First-principles data

When TlCuHgI4 in I-4 is calculated with r2SCAN with spin-orbit coupling, the coefficient of the k-linear term in the conduction-band-edge spin splitting calculated with r2SCAN is 0.24 eV Å, the linear-in-k spin-splitting parameter of the valence band edge from r²SCAN is 0.29 eV Å and the valley splitting Δ$_v$ of the valence band edge at the r²SCAN level is 0.000 meV.